Q: What does DFT-PBE give for HfSi4C5 (P3m1) (remark: doubtful: it includes the strain energy of another functional's geometry)?
A: The formation energy from the elements is -0.13 eV atom⁻¹.

Q: What does DFT-PBEsol give for NbTaLiKO6 (R3)?
A: The formation energy from the elements is -2.67 eV atom⁻¹.

Task: estimate the rev-vdW-DF2 result for PdSnSe4 (P2/m).
Answer: formation energy from the elements -0.33 eV atom⁻¹

Task: estimate the PBE+D3(BJ) result for Zn2PI (P3m1).
Answer: formation energy from the elements -0.34 eV atom⁻¹

Task: estimate the DFT-PBE result for Fe2BiScO6 (P4/mmm) (remark: doubtful: it includes the strain energy of another functional's geometry).
Answer: formation energy from the elements -1.37 eV atom⁻¹

Task: estimate the SevenNet-0+D3(BJ) (machine-learned potential) result for Zn3MgO4 (Cm) (Cm ordered phase, 46% dissimilar pairs).
Answer: formation energy from the elements -1.80 eV atom⁻¹

Task: estimate the DFT (LDA) result for InSc2N3 (P-3m1) (remark: doubtful: it includes the strain energy of another functional's geometry).
Answer: formation energy from the elements -1.58 eV atom⁻¹

Q: What does SCAN give for Hf2CSi (Pmmn) (remark: doubtful: it includes the strain energy of another functional's geometry)?
A: The formation energy from the elements is -0.70 eV atom⁻¹.